Relaxed structures from a DFT study of Bi at the Σ19 (331)[1-10] symmetric tilt grain boundary in fcc Cu

They can include metastable forms and reference structures, such as a clean host or a free molecule. Learned potentials proposed many of the starting structures, and made any amorphous part.

A periodic cell (BiCu223), relaxed in r2SCAN with the first 40 atoms held:
224
Lattice="10.1135 0 0 5.0567 11.0209 0 0 0 23.4153" pbc="T T T"
Cu 6.321 10.588 0.041
Cu 8.849 10.588 0.041
Cu 11.377 10.588 0.041
Cu 13.906 10.588 0.041
Cu 3.793 7.366 0.924
Cu 6.321 7.366 0.924
Cu 8.849 7.366 0.924
Cu 11.377 7.366 0.924
Cu 2.528 1.456 1.102
Cu 5.057 1.456 1.102
Cu 7.585 1.456 1.102
Cu 10.113 1.456 1.102
Cu 3.793 3.481 1.735
Cu 6.321 3.481 1.735
Cu 8.849 3.481 1.735
Cu 11.377 3.481 1.735
Cu 5.057 9.271 1.764
Cu 7.585 9.271 1.764
Cu 10.113 9.271 1.764
Cu 12.641 9.271 1.764
Cu 2.528 3.761 21.651
Cu 5.057 3.761 21.651
Cu 7.585 3.761 21.651
Cu 10.113 3.761 21.651
Cu 6.321 8.992 21.681
Cu 8.849 8.992 21.681
Cu 11.377 8.992 21.681
Cu 13.906 8.992 21.681
Cu 5.057 6.966 22.313
Cu 7.585 6.966 22.313
Cu 10.113 6.966 22.313
Cu 12.641 6.966 22.313
Cu 1.264 1.856 22.492
Cu 3.793 1.856 22.492
Cu 6.321 1.856 22.492
Cu 8.849 1.856 22.492
Cu 3.793 5.078 23.374
Cu 6.321 5.078 23.374
Cu 8.849 5.078 23.374
Cu 11.377 5.078 23.374
Cu 5.056 5.628 2.306
Cu 7.584 5.629 2.306
Cu 10.112 5.625 2.297
Cu 12.642 5.625 2.297
Cu 1.262 0.122 2.713
Cu 3.789 0.123 2.706
Cu 6.319 0.123 2.702
Cu 8.849 0.122 2.707
Cu 3.791 7.693 3.331
Cu 6.317 7.694 3.336
Cu 8.844 7.693 3.331
Cu 11.374 7.689 3.323
Cu 2.525 2.142 3.473
Cu 5.053 2.145 3.469
Cu 7.583 2.145 3.47
Cu 10.112 2.142 3.474
Cu 3.791 4.23 4.096
Cu 6.318 4.235 4.104
Cu 8.844 4.23 4.096
Cu 11.375 4.225 4.094
Cu 5.053 9.682 4.279
Cu 7.581 9.682 4.279
Cu 10.108 9.681 4.263
Cu 12.639 9.681 4.263
Cu 5.054 6.247 4.908
Cu 7.581 6.247 4.906
Cu 10.108 6.233 4.881
Cu 12.641 6.234 4.883
Cu 1.261 0.671 5.141
Cu 3.786 0.673 5.125
Cu 6.317 0.673 5.113
Cu 8.848 0.673 5.126
Cu 2.525 2.726 5.832
Cu 5.054 2.73 5.825
Cu 7.58 2.73 5.826
Cu 10.109 2.727 5.833
Cu 3.79 8.246 5.841
Cu 8.844 8.246 5.839
Cu 11.374 8.229 5.802
Cu 6.317 8.25 5.853
Cu 3.794 4.779 6.521
Cu 6.317 4.788 6.54
Cu 8.839 4.778 6.52
Cu 11.374 4.774 6.514
Cu 10.099 10.251 6.747
Cu 12.647 10.252 6.748
Cu 5.057 10.247 6.785
Cu 7.577 10.247 6.784
Cu 5.058 6.808 7.408
Cu 7.576 6.808 7.407
Cu 10.1 6.777 7.363
Cu 12.648 6.777 7.364
Cu 6.316 1.239 7.535
Cu 1.26 1.238 7.585
Cu 3.774 1.244 7.557
Cu 8.858 1.244 7.558
Cu 2.522 3.314 8.198
Cu 5.055 3.3 8.193
Cu 7.577 3.299 8.194
Cu 10.111 3.314 8.199
Cu 11.375 8.762 8.217
Cu 6.317 8.811 8.38
Cu 8.834 8.802 8.355
Cu 13.914 8.804 8.358
Cu 3.822 5.291 8.928
Cu 8.81 5.291 8.927
Cu 11.373 5.312 8.922
Cu 6.317 5.312 8.958
Cu 10.07 10.942 9.3
Cu 12.677 10.941 9.302
Cu 5.065 10.889 9.397
Cu 7.567 10.89 9.395
Cu 10.022 7.098 9.845
Cu 12.722 7.1 9.845
Cu 6.314 2.012 9.931
Cu 5.076 7.189 9.916
Cu 7.554 7.189 9.916
Cu 1.257 2.037 9.976
Cu 3.774 2.028 9.958
Cu 8.854 2.026 9.96
Cu 5.055 4.03 10.604
Cu 7.576 4.03 10.605
Cu 2.526 4.074 10.594
Cu 10.105 4.074 10.595
Cu 6.314 9.111 10.816
Cu 8.72 9.117 10.809
Bi 11.37 9.053 10.845
Cu 14.021 9.117 10.81
Cu 1.268 0.424 11.736
Cu 3.784 0.447 11.742
Cu 8.864 0.446 11.745
Cu 3.806 5.93 11.694
Cu 6.313 5.909 11.685
Cu 8.821 5.931 11.694
Cu 11.371 5.941 11.696
Cu 6.324 0.586 11.828
Cu 3.788 3.641 12.631
Cu 6.321 3.614 12.637
Cu 8.856 3.641 12.631
Cu 11.379 3.649 12.621
Cu 5.077 9.598 12.86
Cu 7.563 9.598 12.859
Cu 10.036 9.646 12.947
Cu 12.716 9.644 12.946
Cu 6.321 7.537 13.441
Cu 2.519 1.748 13.481
Cu 5.034 1.75 13.532
Cu 10.126 1.749 13.482
Cu 7.61 1.75 13.534
Cu 3.801 7.544 13.467
Cu 8.842 7.546 13.465
Cu 11.377 7.551 13.529
Cu 2.529 5.394 14.024
Cu 5.058 5.38 14.023
Cu 7.584 5.38 14.022
Cu 10.113 5.394 14.023
Cu 6.322 10.915 14.478
Cu 8.819 10.925 14.508
Cu 11.378 10.92 14.506
Cu 13.937 10.925 14.508
Cu 11.379 3.333 15.049
Cu 3.788 3.328 15.059
Cu 6.321 3.324 15.067
Cu 8.856 3.329 15.06
Cu 5.063 8.866 15.213
Cu 7.582 8.867 15.213
Cu 10.109 8.876 15.252
Cu 12.65 8.876 15.252
Cu 3.793 6.773 15.836
Cu 6.322 6.771 15.823
Cu 8.85 6.772 15.835
Cu 11.378 6.775 15.863
Cu 5.053 1.345 16.045
Cu 7.589 1.345 16.045
Cu 2.522 1.355 16.032
Cu 10.12 1.355 16.032
Cu 2.529 4.763 16.637
Cu 5.056 4.764 16.637
Cu 7.586 4.764 16.637
Cu 10.114 4.762 16.638
Cu 6.321 10.337 16.879
Cu 8.844 10.336 16.897
Cu 11.378 10.338 16.902
Cu 13.912 10.336 16.897
Cu 3.792 2.772 17.588
Cu 6.321 2.77 17.589
Cu 8.85 2.772 17.588
Cu 11.378 2.774 17.586
Cu 5.057 8.264 17.572
Cu 7.585 8.264 17.571
Cu 10.113 8.267 17.593
Cu 12.642 8.267 17.593
Cu 3.792 6.205 18.278
Cu 6.32 6.206 18.274
Cu 8.849 6.205 18.278
Cu 11.377 6.202 18.287
Cu 2.526 0.759 18.52
Cu 5.055 0.758 18.528
Cu 7.586 0.758 18.527
Cu 10.115 0.759 18.52
Cu 2.528 4.196 19.145
Cu 5.057 4.197 19.144
Cu 7.584 4.196 19.144
Cu 10.113 4.195 19.145
Cu 6.321 9.758 19.308
Cu 8.848 9.759 19.318
Cu 11.377 9.759 19.322
Cu 13.906 9.759 19.317
Cu 5.056 7.667 19.936
Cu 7.584 7.666 19.936
Cu 10.112 7.664 19.944
Cu 12.641 7.665 19.944
Cu 1.264 2.2 20.087
Cu 3.792 2.2 20.087
Cu 6.321 2.201 20.087
Cu 8.85 2.199 20.087
Cu 3.792 5.643 20.707
Cu 6.32 5.644 20.706
Cu 8.848 5.642 20.708
Cu 11.377 5.641 20.71
Cu 2.528 0.122 21.111
Cu 5.056 0.122 21.114
Cu 7.585 0.123 21.113
Cu 10.114 0.123 21.109

A periodic cell (BiCu223), relaxed in r2SCAN with the first 40 atoms held:
224
Lattice="10.1135 0 0 5.0567 11.0209 0 0 0 23.4153" pbc="T T T"
Cu 6.321 10.588 0.041
Cu 8.849 10.588 0.041
Cu 11.377 10.588 0.041
Cu 13.906 10.588 0.041
Cu 3.793 7.366 0.924
Cu 6.321 7.366 0.924
Cu 8.849 7.366 0.924
Cu 11.377 7.366 0.924
Cu 2.528 1.456 1.102
Cu 5.057 1.456 1.102
Cu 7.585 1.456 1.102
Cu 10.113 1.456 1.102
Cu 3.793 3.481 1.735
Cu 6.321 3.481 1.735
Cu 8.849 3.481 1.735
Cu 11.377 3.481 1.735
Cu 5.057 9.271 1.764
Cu 7.585 9.271 1.764
Cu 10.113 9.271 1.764
Cu 12.641 9.271 1.764
Cu 2.528 3.761 21.651
Cu 5.057 3.761 21.651
Cu 7.585 3.761 21.651
Cu 10.113 3.761 21.651
Cu 6.321 8.992 21.681
Cu 8.849 8.992 21.681
Cu 11.377 8.992 21.681
Cu 13.906 8.992 21.681
Cu 5.057 6.966 22.313
Cu 7.585 6.966 22.313
Cu 10.113 6.966 22.313
Cu 12.641 6.966 22.313
Cu 1.264 1.856 22.492
Cu 3.793 1.856 22.492
Cu 6.321 1.856 22.492
Cu 8.849 1.856 22.492
Cu 3.793 5.078 23.374
Cu 6.321 5.078 23.374
Cu 8.849 5.078 23.374
Cu 11.377 5.078 23.374
Cu 5.057 5.626 2.312
Cu 7.582 5.626 2.313
Cu 10.111 5.624 2.301
Cu 12.642 5.624 2.301
Cu 1.262 0.128 2.712
Cu 3.789 0.128 2.706
Cu 6.319 0.13 2.704
Cu 8.848 0.128 2.706
Cu 3.794 7.694 3.332
Cu 6.317 7.699 3.34
Cu 8.841 7.694 3.331
Cu 11.374 7.687 3.32
Cu 2.525 2.15 3.475
Cu 5.056 2.148 3.478
Cu 7.583 2.148 3.479
Cu 10.112 2.15 3.475
Cu 3.794 4.226 4.104
Cu 6.319 4.224 4.119
Cu 8.843 4.226 4.104
Cu 11.376 4.227 4.096
Cu 5.056 9.694 4.277
Cu 7.58 9.694 4.277
Cu 10.107 9.687 4.257
Cu 12.641 9.687 4.257
Cu 5.06 6.243 4.91
Cu 7.577 6.243 4.909
Cu 10.104 6.233 4.884
Cu 12.646 6.234 4.885
Cu 1.262 0.688 5.14
Cu 3.774 0.697 5.124
Cu 6.319 0.685 5.128
Cu 8.863 0.697 5.125
Cu 2.523 2.729 5.849
Cu 10.113 2.73 5.849
Cu 8.831 8.25 5.831
Cu 11.375 8.225 5.782
Cu 3.805 8.252 5.833
Cu 6.318 8.262 5.848
Cu 5.055 2.714 5.863
Cu 7.58 2.714 5.863
Cu 3.804 4.766 6.525
Cu 8.831 4.766 6.524
Cu 11.375 4.778 6.516
Cu 6.318 4.774 6.554
Cu 10.051 10.295 6.694
Cu 12.699 10.296 6.694
Cu 5.073 10.275 6.779
Cu 7.563 10.275 6.779
Cu 5.069 6.808 7.398
Cu 7.567 6.808 7.398
Cu 10.073 6.76 7.352
Cu 12.677 6.762 7.354
Cu 3.776 1.243 7.618
Cu 6.317 1.226 7.622
Cu 8.86 1.244 7.617
Cu 1.261 1.254 7.618
Cu 2.528 3.324 8.221
Cu 5.064 3.292 8.241
Cu 7.572 3.291 8.242
Cu 10.109 3.324 8.221
Cu 6.319 8.817 8.375
Cu 8.728 8.81 8.37
Cu 14.024 8.813 8.372
Bi 11.376 8.92 8.575
Cu 3.829 5.312 8.911
Cu 8.806 5.312 8.911
Cu 11.375 5.333 8.902
Cu 6.318 5.336 8.954
Cu 5.066 10.906 9.443
Cu 7.57 10.905 9.443
Cu 4.989 0.043 9.54
Cu 7.647 0.045 9.54
Cu 5.07 7.198 9.946
Cu 7.564 7.2 9.947
Cu 1.26 2.079 10.02
Cu 3.749 2.103 10.049
Cu 10.017 7.047 9.993
Cu 12.729 7.044 9.996
Cu 6.316 2.082 10.093
Cu 8.885 2.102 10.05
Cu 5.052 4.114 10.619
Cu 7.582 4.114 10.62
Cu 2.519 4.162 10.607
Cu 10.116 4.162 10.607
Cu 6.314 9.125 10.797
Cu 8.871 9.099 10.823
Cu 13.873 9.097 10.827
Cu 11.373 8.572 11.263
Cu 6.322 0.298 11.734
Cu 6.316 5.954 11.717
Cu 1.266 0.423 11.752
Cu 3.777 0.417 11.761
Cu 8.868 0.416 11.762
Cu 3.828 5.937 11.778
Cu 8.804 5.937 11.776
Cu 11.372 5.978 11.788
Cu 3.788 3.621 12.621
Cu 6.321 3.642 12.633
Cu 8.855 3.621 12.621
Cu 11.379 3.639 12.617
Cu 5.067 9.564 12.83
Cu 7.572 9.565 12.828
Cu 10.065 9.607 12.902
Cu 12.687 9.604 12.904
Cu 2.524 1.74 13.482
Cu 5.065 1.717 13.458
Cu 7.578 1.718 13.458
Cu 10.119 1.74 13.482
Cu 6.32 7.539 13.48
Cu 3.787 7.553 13.501
Cu 8.853 7.553 13.498
Cu 11.377 7.567 13.558
Cu 5.056 5.375 14.048
Cu 7.585 5.375 14.047
Cu 2.529 5.372 14.055
Cu 10.112 5.372 14.054
Cu 6.322 10.893 14.448
Cu 8.828 10.906 14.474
Cu 11.378 10.896 14.478
Cu 13.928 10.906 14.474
Cu 3.797 3.303 15.047
Cu 6.321 3.3 15.046
Cu 8.845 3.303 15.046
Cu 11.378 3.313 15.049
Cu 5.06 8.87 15.219
Cu 7.584 8.869 15.218
Cu 10.108 8.881 15.259
Cu 12.649 8.881 15.26
Cu 6.321 6.772 15.845
Cu 8.85 6.772 15.849
Cu 3.791 6.772 15.851
Cu 11.377 6.772 15.872
Cu 2.522 1.334 16.017
Cu 5.054 1.329 16.013
Cu 7.588 1.329 16.013
Cu 10.12 1.334 16.017
Cu 2.53 4.748 16.635
Cu 10.111 4.748 16.635
Cu 5.058 4.751 16.63
Cu 7.584 4.75 16.63
Cu 6.321 10.332 16.875
Cu 8.845 10.336 16.89
Cu 11.378 10.338 16.897
Cu 13.911 10.337 16.889
Cu 3.793 2.755 17.575
Cu 6.321 2.755 17.573
Cu 8.849 2.755 17.575
Cu 11.378 2.76 17.579
Cu 5.057 8.265 17.578
Cu 7.585 8.265 17.578
Cu 10.113 8.266 17.598
Cu 12.642 8.267 17.598
Cu 3.792 6.198 18.277
Cu 6.319 6.199 18.277
Cu 8.848 6.198 18.277
Cu 11.376 6.194 18.286
Cu 2.526 0.754 18.517
Cu 5.055 0.755 18.519
Cu 7.585 0.756 18.518
Cu 10.115 0.754 18.515
Cu 2.529 4.185 19.141
Cu 5.056 4.186 19.137
Cu 7.584 4.185 19.137
Cu 10.111 4.185 19.141
Cu 6.319 9.757 19.31
Cu 8.847 9.758 19.317
Cu 11.376 9.76 19.321
Cu 13.905 9.759 19.317
Cu 5.055 7.664 19.938
Cu 7.583 7.664 19.938
Cu 10.111 7.662 19.945
Cu 12.64 7.663 19.945
Cu 1.263 2.195 20.085
Cu 3.791 2.195 20.085
Cu 6.32 2.196 20.084
Cu 8.849 2.195 20.084
Cu 3.792 5.64 20.703
Cu 6.32 5.639 20.703
Cu 8.848 5.639 20.704
Cu 11.377 5.638 20.707
Cu 2.527 0.121 21.111
Cu 5.056 0.122 21.113
Cu 7.585 0.122 21.112
Cu 10.114 0.122 21.111

A periodic cell (BiCu223), relaxed in r2SCAN with the first 40 atoms held:
224
Lattice="10.1135 0 0 5.0567 11.0209 0 0 0 23.4153" pbc="T T T"
Cu 6.321 10.588 0.041
Cu 8.849 10.588 0.041
Cu 11.377 10.588 0.041
Cu 13.906 10.588 0.041
Cu 3.793 7.366 0.924
Cu 6.321 7.366 0.924
Cu 8.849 7.366 0.924
Cu 11.377 7.366 0.924
Cu 2.528 1.456 1.102
Cu 5.057 1.456 1.102
Cu 7.585 1.456 1.102
Cu 10.113 1.456 1.102
Cu 3.793 3.481 1.735
Cu 6.321 3.481 1.735
Cu 8.849 3.481 1.735
Cu 11.377 3.481 1.735
Cu 5.057 9.271 1.764
Cu 7.585 9.271 1.764
Cu 10.113 9.271 1.764
Cu 12.641 9.271 1.764
Cu 2.528 3.761 21.651
Cu 5.057 3.761 21.651
Cu 7.585 3.761 21.651
Cu 10.113 3.761 21.651
Cu 6.321 8.992 21.681
Cu 8.849 8.992 21.681
Cu 11.377 8.992 21.681
Cu 13.906 8.992 21.681
Cu 5.057 6.966 22.313
Cu 7.585 6.966 22.313
Cu 10.113 6.966 22.313
Cu 12.641 6.966 22.313
Cu 1.264 1.856 22.492
Cu 3.793 1.856 22.492
Cu 6.321 1.856 22.492
Cu 8.849 1.856 22.492
Cu 3.793 5.078 23.374
Cu 6.321 5.078 23.374
Cu 8.849 5.078 23.374
Cu 11.377 5.078 23.374
Cu 5.057 5.636 2.307
Cu 7.583 5.637 2.307
Cu 10.111 5.636 2.295
Cu 12.642 5.635 2.294
Cu 1.262 0.14 2.705
Cu 3.79 0.139 2.702
Cu 6.319 0.138 2.7
Cu 8.849 0.139 2.704
Cu 3.797 7.713 3.331
Cu 6.318 7.71 3.341
Cu 8.838 7.714 3.33
Cu 11.375 7.716 3.321
Cu 2.526 2.172 3.473
Cu 5.055 2.174 3.469
Cu 7.582 2.174 3.469
Cu 10.113 2.172 3.473
Cu 3.795 4.269 4.101
Cu 6.319 4.276 4.114
Cu 8.842 4.269 4.1
Cu 11.375 4.266 4.087
Cu 5.061 9.721 4.271
Cu 7.575 9.721 4.27
Cu 10.106 9.717 4.259
Cu 12.644 9.718 4.26
Cu 5.056 6.282 4.929
Cu 7.581 6.282 4.928
Cu 10.108 6.269 4.871
Cu 12.642 6.268 4.872
Cu 1.263 0.729 5.127
Cu 3.785 0.726 5.115
Cu 6.319 0.722 5.105
Cu 8.852 0.728 5.116
Cu 2.526 2.815 5.827
Cu 5.057 2.809 5.824
Cu 7.58 2.81 5.823
Cu 10.112 2.815 5.827
Cu 3.814 8.306 5.822
Cu 8.822 8.304 5.821
Cu 11.376 8.293 5.8
Cu 6.318 8.286 5.854
Cu 11.375 4.85 6.532
Cu 3.8 4.849 6.564
Cu 8.836 4.848 6.562
Cu 6.318 4.866 6.587
Cu 10.1 10.304 6.732
Cu 12.65 10.306 6.733
Cu 5.063 10.306 6.77
Cu 7.573 10.305 6.77
Cu 10.054 6.874 7.288
Cu 12.698 6.875 7.289
Cu 3.783 1.348 7.508
Cu 6.318 1.342 7.496
Cu 8.853 1.35 7.509
Cu 1.261 1.361 7.53
Cu 5.064 6.872 7.456
Cu 7.574 6.872 7.455
Cu 2.52 3.431 8.213
Cu 5.059 3.413 8.215
Cu 7.576 3.413 8.216
Cu 10.114 3.431 8.214
Cu 8.853 8.828 8.345
Cu 13.899 8.829 8.345
Cu 11.377 8.866 8.28
Cu 6.319 8.821 8.379
Cu 3.842 5.451 9.041
Cu 8.795 5.452 9.042
Cu 6.318 5.484 9.083
Cu 5.074 10.977 9.249
Cu 7.559 10.978 9.248
Cu 10.092 10.976 9.198
Cu 12.655 10.976 9.199
Bi 11.378 6.155 9.424
Cu 1.259 2.027 9.948
Cu 3.784 2.013 9.908
Cu 6.316 1.992 9.898
Cu 8.846 2.013 9.912
Cu 4.982 7.347 10.124
Cu 7.65 7.347 10.125
Cu 2.553 4.002 10.599
Cu 5.072 3.976 10.601
Cu 7.564 3.977 10.601
Cu 10.08 4.003 10.599
Cu 11.371 9.48 10.615
Cu 6.315 9.33 10.718
Cu 8.799 9.461 10.661
Cu 13.944 9.458 10.663
Cu 10.064 7.579 11.325
Cu 12.676 7.58 11.329
Cu 6.312 5.858 11.683
Cu 1.277 0.493 11.813
Cu 3.807 0.557 11.812
Cu 6.333 0.56 11.809
Cu 8.86 0.555 11.816
Cu 3.891 5.706 11.826
Cu 8.733 5.708 11.829
Cu 11.366 5.587 12.072
Cu 11.384 3.251 12.512
Cu 3.782 3.433 12.625
Cu 8.874 3.436 12.628
Cu 6.328 3.543 12.649
Cu 5.052 9.495 12.778
Cu 7.598 9.493 12.777
Cu 10.117 9.562 12.769
Cu 12.644 9.562 12.771
Cu 3.799 7.454 13.491
Cu 6.326 7.457 13.462
Cu 8.851 7.453 13.495
Cu 11.38 7.488 13.524
Cu 2.552 1.618 13.635
Cu 10.106 1.618 13.637
Cu 5.078 1.669 13.608
Cu 7.58 1.67 13.609
Cu 2.556 5.249 14.127
Cu 5.07 5.278 14.074
Cu 7.578 5.278 14.079
Cu 10.091 5.25 14.135
Cu 6.327 10.755 14.462
Cu 8.864 10.772 14.471
Cu 11.383 10.788 14.47
Cu 13.903 10.773 14.472
Cu 3.804 3.242 15.101
Cu 8.847 3.241 15.103
Cu 11.382 3.242 15.066
Cu 6.325 3.254 15.107
Cu 5.061 8.777 15.205
Cu 7.591 8.777 15.205
Cu 10.117 8.791 15.219
Cu 12.648 8.792 15.218
Cu 6.324 6.705 15.842
Cu 3.797 6.708 15.86
Cu 8.851 6.709 15.864
Cu 11.382 6.708 15.87
Cu 2.529 1.236 16.059
Cu 5.059 1.241 16.054
Cu 7.589 1.24 16.055
Cu 10.119 1.234 16.06
Cu 2.53 4.694 16.663
Cu 5.059 4.705 16.662
Cu 7.59 4.705 16.664
Cu 10.119 4.694 16.666
Cu 6.324 10.251 16.887
Cu 8.85 10.255 16.892
Cu 11.38 10.258 16.891
Cu 13.911 10.255 16.892
Cu 1.267 2.704 17.593
Cu 3.795 2.703 17.596
Cu 6.323 2.705 17.596
Cu 8.851 2.702 17.598
Cu 5.061 8.206 17.577
Cu 7.586 8.206 17.579
Cu 10.116 8.209 17.586
Cu 12.645 8.209 17.586
Cu 3.792 6.16 18.293
Cu 6.323 6.161 18.287
Cu 8.853 6.159 18.296
Cu 11.38 6.158 18.296
Cu 2.528 0.704 18.532
Cu 5.058 0.704 18.529
Cu 7.586 0.703 18.53
Cu 10.116 0.704 18.532
Cu 2.529 4.154 19.151
Cu 5.058 4.155 19.151
Cu 7.587 4.154 19.152
Cu 10.115 4.153 19.152
Cu 6.322 9.719 19.315
Cu 8.849 9.719 19.317
Cu 11.378 9.72 19.317
Cu 13.907 9.72 19.317
Cu 5.056 7.642 19.942
Cu 7.585 7.642 19.942
Cu 10.113 7.642 19.946
Cu 12.64 7.643 19.946
Cu 1.264 2.169 20.09
Cu 3.793 2.168 20.089
Cu 6.321 2.167 20.09
Cu 8.849 2.166 20.09
Cu 3.792 5.628 20.711
Cu 6.321 5.629 20.709
Cu 8.85 5.628 20.712
Cu 11.377 5.627 20.713
Cu 2.528 0.11 21.115
Cu 5.057 0.11 21.114
Cu 7.586 0.11 21.113
Cu 10.115 0.11 21.114

A slab (BiCu223), relaxed in r2SCAN with the first 40 atoms held:
224
Lattice="10.1135 0 0 5.0567 11.0209 0 0 0 35.09" pbc="T T F"
Cu 2.552 3.727 16.193
Cu 5.08 3.727 16.193
Cu 7.609 3.727 16.193
Cu 10.136 3.727 16.193
Cu 6.344 9.017 16.222
Cu 8.873 9.017 16.222
Cu 11.401 9.017 16.222
Cu 13.929 9.017 16.222
Cu 5.08 7.002 16.866
Cu 7.609 7.002 16.866
Cu 10.136 7.002 16.866
Cu 12.665 7.002 16.866
Cu 1.288 1.802 16.977
Cu 3.816 1.802 16.977
Cu 6.344 1.802 16.977
Cu 8.873 1.802 16.977
Cu 3.816 5.092 17.889
Cu 6.344 5.092 17.889
Cu 8.873 5.092 17.889
Cu 11.401 5.092 17.889
Cu 6.344 10.6 18.014
Cu 8.873 10.6 18.014
Cu 11.401 10.6 18.014
Cu 13.929 10.6 18.014
Cu 3.816 7.354 18.901
Cu 6.344 7.354 18.901
Cu 8.873 7.354 18.901
Cu 11.401 7.354 18.901
Cu 2.552 1.525 19.023
Cu 5.08 1.525 19.023
Cu 7.609 1.525 19.023
Cu 10.136 1.525 19.023
Cu 3.816 3.534 19.698
Cu 6.344 3.534 19.698
Cu 8.873 3.534 19.698
Cu 11.401 3.534 19.698
Cu 5.08 9.261 19.727
Cu 7.609 9.261 19.727
Cu 10.136 9.261 19.727
Cu 12.665 9.261 19.727
Bi 10.143 6.041 5.826
Cu 1.292 0.414 6.476
Cu 3.819 0.413 6.475
Cu 6.352 0.413 6.475
Cu 8.879 0.414 6.476
Cu 5.086 5.922 6.488
Cu 7.536 5.924 6.462
Cu 12.75 5.926 6.463
Cu 8.872 3.901 7.147
Cu 11.412 3.902 7.148
Cu 3.831 3.891 7.175
Cu 6.341 3.89 7.174
Cu 5.085 9.428 7.185
Cu 7.609 9.429 7.186
Cu 10.142 9.432 7.184
Cu 12.675 9.429 7.185
Cu 2.554 1.914 7.958
Cu 5.084 1.898 7.966
Cu 7.616 1.913 7.959
Cu 10.142 1.912 7.96
Cu 3.826 7.442 7.979
Cu 6.343 7.441 7.979
Cu 8.875 7.434 7.954
Cu 11.406 7.435 7.953
Cu 2.557 5.364 8.823
Cu 5.083 5.362 8.829
Cu 7.61 5.362 8.823
Cu 10.14 5.38 8.77
Cu 6.347 10.88 8.843
Cu 8.875 10.873 8.843
Cu 11.406 10.873 8.843
Cu 13.933 10.88 8.844
Cu 3.818 3.308 9.621
Cu 6.348 3.307 9.621
Cu 8.876 3.316 9.609
Cu 11.404 3.316 9.61
Cu 7.617 8.845 9.643
Cu 10.139 8.849 9.648
Cu 12.661 8.844 9.642
Cu 5.083 8.856 9.654
Cu 3.819 6.821 10.446
Cu 6.347 6.821 10.446
Cu 8.876 6.818 10.436
Cu 11.404 6.818 10.436
Cu 2.556 1.29 10.463
Cu 5.084 1.29 10.461
Cu 7.611 1.29 10.462
Cu 10.14 1.294 10.462
Cu 2.552 4.758 11.24
Cu 5.083 4.756 11.243
Cu 7.615 4.758 11.24
Cu 10.14 4.764 11.218
Cu 6.352 10.306 11.307
Cu 8.878 10.307 11.312
Cu 11.403 10.307 11.311
Cu 13.928 10.306 11.306
Cu 1.29 2.722 12.083
Cu 3.817 2.721 12.088
Cu 6.349 2.721 12.088
Cu 8.875 2.721 12.082
Cu 5.083 8.29 12.099
Cu 7.612 8.289 12.1
Cu 10.14 8.286 12.099
Cu 12.667 8.289 12.1
Cu 3.817 6.218 12.858
Cu 6.349 6.217 12.858
Cu 8.875 6.218 12.857
Cu 11.403 6.218 12.856
Cu 2.554 0.717 12.978
Cu 5.082 0.719 12.975
Cu 7.611 0.717 12.978
Cu 10.139 0.715 12.971
Cu 2.553 4.172 13.685
Cu 5.083 4.172 13.688
Cu 7.613 4.172 13.686
Cu 10.14 4.173 13.676
Cu 8.876 9.75 13.808
Cu 6.346 9.75 13.808
Cu 11.404 9.75 13.807
Cu 13.934 9.75 13.808
Cu 5.084 7.676 14.486
Cu 7.613 7.678 14.488
Cu 10.141 7.678 14.487
Cu 12.669 7.678 14.488
Cu 1.29 2.162 14.575
Cu 3.819 2.163 14.576
Cu 6.349 2.163 14.576
Cu 8.879 2.162 14.575
Cu 3.817 5.635 15.272
Cu 6.348 5.634 15.272
Cu 8.875 5.633 15.271
Cu 11.403 5.634 15.272
Cu 2.553 0.103 15.592
Cu 5.082 0.104 15.587
Cu 7.611 0.103 15.59
Cu 10.138 0.104 15.592
Cu 5.08 5.648 20.296
Cu 7.609 5.649 20.299
Cu 10.137 5.649 20.299
Cu 12.665 5.649 20.3
Cu 1.288 0.157 20.623
Cu 3.817 0.157 20.623
Cu 6.345 0.157 20.623
Cu 8.873 0.157 20.624
Cu 3.814 7.695 21.319
Cu 6.343 7.695 21.319
Cu 8.871 7.695 21.319
Cu 11.399 7.695 21.319
Cu 2.55 2.192 21.416
Cu 5.079 2.191 21.416
Cu 7.607 2.192 21.415
Cu 10.136 2.192 21.415
Cu 3.813 4.269 22.095
Cu 6.342 4.269 22.095
Cu 8.87 4.269 22.095
Cu 11.398 4.269 22.095
Cu 5.078 9.71 22.215
Cu 7.606 9.71 22.215
Cu 10.135 9.709 22.215
Cu 12.663 9.71 22.215
Cu 5.078 6.257 22.918
Cu 7.606 6.257 22.921
Cu 10.134 6.257 22.921
Cu 12.663 6.257 22.921
Cu 1.286 0.733 23.041
Cu 3.814 0.733 23.041
Cu 6.343 0.733 23.041
Cu 8.87 0.733 23.041
Cu 2.551 2.803 23.803
Cu 5.079 2.803 23.803
Cu 7.608 2.803 23.803
Cu 10.136 2.803 23.803
Cu 3.815 8.259 23.814
Cu 6.343 8.259 23.814
Cu 8.871 8.259 23.814
Cu 11.4 8.259 23.814
Cu 3.814 4.83 24.587
Cu 6.342 4.83 24.587
Cu 8.871 4.83 24.587
Cu 11.399 4.83 24.587
Cu 5.078 10.301 24.664
Cu 7.606 10.301 24.664
Cu 10.135 10.301 24.664
Cu 12.664 10.301 24.664
Cu 5.079 6.823 25.434
Cu 7.607 6.823 25.436
Cu 10.135 6.823 25.435
Cu 12.664 6.823 25.436
Cu 1.287 1.327 25.457
Cu 3.815 1.327 25.457
Cu 6.344 1.327 25.457
Cu 8.872 1.327 25.457
Cu 2.55 3.383 26.228
Cu 5.079 3.382 26.228
Cu 7.607 3.383 26.228
Cu 10.135 3.382 26.229
Cu 6.343 8.855 26.262
Cu 8.871 8.855 26.262
Cu 11.4 8.855 26.262
Cu 13.928 8.855 26.262
Cu 3.814 5.426 27.103
Cu 6.343 5.426 27.103
Cu 8.871 5.426 27.104
Cu 11.399 5.426 27.104
Cu 5.08 10.936 27.14
Cu 7.608 10.936 27.14
Cu 10.137 10.936 27.14
Cu 12.665 10.936 27.14
Cu 1.287 1.922 27.895
Cu 3.815 1.922 27.894
Cu 6.344 1.922 27.893
Cu 8.872 1.922 27.894
Cu 5.079 7.401 27.91
Cu 7.608 7.402 27.911
Cu 10.136 7.402 27.91
Cu 12.664 7.402 27.911
Cu 2.551 3.931 28.594
Cu 5.08 3.932 28.593
Cu 7.608 3.932 28.594
Cu 10.136 3.931 28.594
Cu 6.345 9.417 28.613
Cu 8.874 9.417 28.613
Cu 11.402 9.417 28.613
Cu 13.93 9.417 28.612
